Calculated properties

r2SCAN+rVV10 gives butanal adsorbed on amorphous SiO2 with 4.1 OH per nm² (coverage 0.69 per nm², intact) (remark: one small patch, and a learned potential made the glass; the surface is metastable, as it has a lower form; at best metastable, as a reacted form is lower in r2SCAN+rVV10) a surface distortion energy of 0.19 eV, a deformation energy of the adsorbate of 0.03 eV, a ΔE$_{int}$ of the deformed adsorbate and slab of -1.41 eV and a non-local van der Waals contribution to the adsorption energy of -0.38 eV.
B3LYP-D4/C-PCM predicts that the cleavage of the Si–O bond by HF in water for the Si(OSiH$_{3}$)$_{2}$F-OSiH$_{3}$ cluster model of SiO$_{2}$ (3 further explicit waters, etchant at 1 mol/L, associative path) (remark: this method missed its lab check) has an increase in Gibbs energy at 25 °C across the pair of points setting the barrier in ωB97M-V of 61.2 kJ/mol.
r2SCAN+rVV10 gives one Au atom on free-standing monolayer 1H-MoSe2 with a vacancy of one Mo and three of its Se neighbours (cut from the upper face) (where it lands from below) a net Bader charge of Au of -0.22 e, a Hirshfeld magnetic moment of Au of 0.03 μB, a net spin moment of 1 μB, a shortest Au–Se distance d$_{min}$ of 2.67 Å and a shortest Au–Mo distance d$_{min}$ of 2.70 Å.
ωB97M-V/SMD//B3LYP-D4 predicts that the wet-etch step in which aqueous HF$_{2}$⁻ breaks the Y-O bond of the Y$_{2}$O$_{3}$ cluster model YF$_{2}$(H$_{2}$O)-OY(OH)$_{2}$(H$_{2}$O) (3 further explicit waters, etchant at 1 mol/L, a path on which the metal first binds the new group) (remark: this method missed its lab check; the change with temperature is unreliable; rough, as its top isn't a saddle; the metal has fewer neighbors than in many solids, so may react far more easily than its film; the metal may hold too few waters; ωB97M-V's barriers on metals are below measured ones; forms with a further bridge, which can be much lower, were left out) has an activation free energy at 80 °C (largest rise from the reactants or any earlier minimum) of 40.2 kJ/mol and a log10 of the pseudo-first-order Eyring rate constant per bond in s⁻¹ at 80 °C and 1 mol/L etchant of 6.9.
DFT (r2SCAN) predicts that a Ga atom (bonded to 4 O; 3.52 Å from the defect) at an O vacancy holding two H (charge +2; as one H on metal and a hydroxyl; the missing O was bonded to 3 In and 1 Zn; nearest metals In at 1.8 Å, Zn at 2.0 Å, In at 2.4 Å, In at 2.6 Å and Ga at 3.5 Å) in a-InGaZnO$_{4}$ (remark: such values missed their lab check; a learned potential made the glass; includes a lasting rearrangement of the glass) has a gallium-71 quadrupolar coupling C_Q of -10.5 MHz and a quadrupole asymmetry parameter η of 0.73.
HISS gives a missing Si atom near the interface of SiO$_{2}$ on the polar faces of 4H-SiC (3.2 Å into the 4H-SiC from interface 1, the Si face, (0001), of 4H-SiC against SiO2) (remark: one site in one model; one charge is only metastable; the same calculation in HSE06 missed its lab check) a (-3/-4) charge transition level above the VBM of 4H-SiC of 3.73 eV.
r2SCAN + spin-orbit coupling gives Sc$_{5}$Sn$_{3}$ (P6$_{3}$/mcm, #193) (r2SCAN structure) a product of bulk resistivity and electron mean free path for current along a, with constant mean free path of 39.9 ×10⁻¹⁶ Ω m², a product of bulk resistivity and electron mean free path for current along c, with constant mean free path of 32.5 ×10⁻¹⁶ Ω m² and a resistivity times electron mean free path (same λ for all states, from the directional mean of the conductivity) of 37.1 ×10⁻¹⁶ Ω m².
DD-r2SCAN gives a vacancy of C in 4H-SiC (P63mc) (on the quasi-cubic site of C, net spin 1 μB at charge +1 and 0 μB at charge 0, in a metastable form at charge 0) a mass-weighted displacement ΔQ between charge states +1 and 0 of 1.82 amu^½ Å and a maximum displacement of any atom between the q = +1 and q = 0 geometries of 0.16 Å.
rev-vdW-DF2 on r2SCAN+rVV10 geometries predicts that the reaction Si-O + H2O → Si-OH + H-O of one molecule with one Si-O bond in P2O5-SiO2 glass with an atomic ratio Si:P of 8:1 (model composition Si$_{32}$P$_{4}$O$_{74}$) (at one 1.65 Å bond picked for a low product, with the attacked Si bonded to 4 O, and the leaving O to 1 P and 1 Si at an angle of 130° to the bond) (remark: barely checked against measurements; the glass is a bond-switching model; probably about 0.2 eV too low, to judge by coupled cluster on molecules) has a transition-state energy relative to the gas-phase molecule and pristine glass of 0.59 eV and a reaction barrier measured from the molecule's most stable state beside the bond of 0.80 eV.
DFT (r2SCAN) gives an O atom (bonded to 2 Ga and 1 Zn; 2.95 Å from the defect) at an O vacancy holding one H (charge +1; as H on metal; the missing O was bonded to 2 Ga and 2 Zn; nearest metals Zn at 1.6 Å, Zn at 1.9 Å, Ga at 3.1 Å, Zn at 3.1 Å and Ga at 3.2 Å) in amorphous Ga-Zn mixed oxide with a molar Ga-to-Zn ratio of 1:1 (remark: not checked against measurements; a learned potential made the glass; includes a lasting rearrangement of the glass; without the cell's charged background, about 0.2 eV higher per unit of positive charge; with the core hole its sign may differ) an O 1s BE shift (initial state only) vs. mean O BE of the defect-free film of 0.33 eV and an initial-state contribution to the O 1s binding energy shift, referenced to the same atom with no defect present of -0.05 eV.
ωB97M-V/SMD//B3LYP-D4 predicts that the first transition state in the aqueous cleavage of the Si-N bond of Si(NHSiH3)2(OH)-NHSiH3 (a cluster model of silicon nitride) by water (helped by ethylenediamine) (3 further explicit waters, etchant at 1 mol/L, associative path; at this point: Si-O forms) has a Wiberg index of the scissile Si–N bond to the leaving group of 0.77, an IAO net charge q(Si) of the central atom of 1.76 e, a leaving-nitrogen IAO charge of -1.18 e and a WBI(Si–O, forming) of 0.15.
r2SCAN ΔSCF on r2SCAN+rVV10 geometries predicts that a Cl atom (bonded to Al, and to Hf of the surface) of intact adsorbed AlCl3 on amorphous HfO2 with 6.7 OH per nm² (coverage 0.84 per nm²) (remark: not checked against measurements; one small patch, and a learned potential made the glass; a bond of the surface opens) has a Cl 2p3/2 core-level shift with respect to Al-bound Cl in gaseous AlCl$_{3}$ of -2.66 eV, an initial-state contribution to the Cl 2p3/2 core-level shift relative to Cl bonded to Al in gas-phase AlCl$_{3}$ of -1.28 eV and a final-state contribution to the Cl 2p3/2 core-level shift relative to Cl bonded to Al in gas-phase AlCl$_{3}$ of -1.38 eV.
DFT-PBEsol gives Cl replacing W at the (112)[1$\bar{1}$0] STGB in C11b WSi$_{2}$ (one solute atom per 0.82 nm²) (remark: not checked against measurements; the solute relaxes over 1 Å off that site) a minimum segregation energy over all sites, relative to a substitutional site in bulk WSi$_{2}$ (negative if bound) of -1.77 eV.
transition-state theory on rev-vdW-DF2//r2SCAN+rVV10 gives the reaction N-H* + Hf(NMe2)4 → N-Hf(NMe2)3* + HNMe2 (Hf(NMe2)4 = tetrakis(dimethylamido)hafnium) at a full inhibitor layer of HCOOH (bound by HCOOH + NH2* → CHO2* + NH3; 4.3 per nm²), less one molecule per cell, on a-Si$_{3}$N$_{4}$ with 4.3 NH$_{2}$/nm² and 4.3 NH/nm² (1.16 nm² cell, gas at 10 Pa) (remark: not checked against measurements; an unconfirmed saddle; its edge-sharing tetrahedra may be unusually reactive; one patch of a glass that a learned potential made; other bonds change too; the separated products may be too high; the slab has a lower form; with estimated vibrations) a log₁₀ of the net reaction rate per surface site (s⁻¹) at 150 °C, side reactions ignored of -4.2, a log₁₀ of the net reaction rate per surface site (s⁻¹) at 250 °C, side reactions ignored of -4.5 and a log₁₀ of the net reaction rate per surface site (s⁻¹) at 350 °C, side reactions ignored of -4.7.
PBEsol (partly with r2SCAN force constants) + T-matrix and Boltzmann transport gives Ga on Si's site in diamond cubic Si (Fd-3m) (charge -1, no free-carrier scattering, 1e20 defects/cm³) (remark: the same calculation in r2SCAN missed its lab check on dopants that give free carriers) a mode-averaged phonon-defect scattering rate at ν = 1 THz of 0.099 ns⁻¹, a mode-averaged phonon-defect scattering rate at ν = 1.5 THz of 0.71 ns⁻¹, a mode-averaged phonon-defect scattering rate at ν = 2 THz of 4.4 ns⁻¹, a mode-averaged phonon-defect scattering rate at ν = 3 THz of 160 ns⁻¹, a mode-averaged phonon-defect scattering rate at ν = 4 THz of 65 ns⁻¹ and a mode-averaged phonon-defect scattering rate at ν = 6 THz of 57 ns⁻¹.
PBE0-D3(BJ)//ωB97X-D3(BJ) gives gas-phase abstraction from SiHCl$_{3}$ by atomic hydrogen to form SiHCl$_{2}$ and HCl (remark: the same calculation in ωB97M-V missed its lab check on activation energies) a doublet TS enthalpy relative to isolated reactants (T = 298 K) of 60.2 kJ/mol.
RPA+rSE@PBEsol//r2SCAN+rVV10 gives AlCl3/fluorinated m-ZrO2(-111) (18.0 F nm⁻²) (coverage 0.75 per nm², intact) (remark: not checked against measurements; counts from the monomer, though the vapour can be largely dimers; the surface is metastable, as it has a lower form; a bond of the surface opens) a ΔE$_{ads}$ (negative means binding) of -1.40 eV.
LAK + Boltzmann transport with a constant relaxation time gives L12 ScIr$_{3}$ (r2SCAN structure) (remark: the same calculation in r2SCAN missed its lab check on Hall coefficients for a constant mean free path) an ordinary low-field Hall coefficient R$_{H}$ at 295 K (negative for electrons) of 1.25 ×10⁻¹⁰ m³/C.
rev-vdW-DF2 predicts that NH2N adsorbed on Ru(0001) has a Bader charge on the adsorbate (net) of -0.51 e, an adsorbate-induced work function change, one adsorbate per 1.02 nm² of -0.84 eV and a harmonic ν$_{max}$ of the adsorbate of 3420 cm-1.
r2SCAN+rVV10 predicts that single Bi atom on freestanding pristine monolayer PtS$_{2}$ in the 1T phase (where it lands) (remark: this method missed its lab check) has a perpendicular distance from the mid-plane of the sheet of 2.54 Å.
r2SCAN on r2SCAN+rVV10 geometries predicts that a Xe atom (bonded to Ti of the surface) of reacted XeF2 (split into Xe (on Ti) and 2 × F (on Ti)) on pristine TiN(100) (coverage 0.86 per nm²) (remark: other products may be lower) has a Bader atomic charge q(Xe) in the electronic ground state of 0.03 e.
transition-state theory on optB88-vdW//r2SCAN+rVV10 (no better than guessing on published processes) gives the initial uptake of RuO4 after the inhibitor butyl(dimethylamino)dimethylsilane (100 Pa; a layer with a one-molecule gap in each cell wherever it stays) on adsorbate-free TiN(100) paired with non-crystalline SiO$_{2}$ bearing 4.1 OH per square nanometre (precursor at 10 Pa) (remark: r2SCAN+rVV10 missed its lab check on sticking probabilities; first steps on ideal surfaces, not a film's selectivity; one patch of a glass that a learned potential made; the slab has a lower form; this approach missed its lab check on selectivity; uptake on SiO2 may be too high; uptake on TiN(100) may be too high) a lg of the uptake rate on TiN(100) relative to that on SiO$_{2}$, at 150 °C of 9.8 and a lg of the uptake rate on TiN(100) relative to that on SiO$_{2}$, at 250 °C of 8.8.
DFT-PBEsol predicts that 2-atom Au cluster on the W(110) surface (lowest form found, unreacted with the surface) (remark: the same calculation in r2SCAN+rVV10 missed its lab check) has a per-atom dissociation energy of the supported cluster into isolated adatoms of 0.03 eV, an energy cost of splitting off one atom as an isolated adatom of 0.06 eV, a formation energy per metal atom (reference: bulk metal) of -0.42 eV and an average binding energy per atom of the supported cluster, free-atom reference (positive = bound) of 4.15 eV.
a collision-limit estimate on r2SCAN-D4//PBE0-D3(BJ) gives the gas-phase reaction BiMe2(NHtBu) → BiMe2 + NHtBu (remark: not checked against measurements) a log10 of the upper limit to the high-pressure-limit rate constant (s⁻¹) at 200 °C of -1.7, a log10 of the upper limit to the high-pressure-limit rate constant (s⁻¹) at 300 °C of 2.0 and a log10 of the upper limit to the high-pressure-limit rate constant (s⁻¹) at 400 °C of 4.6.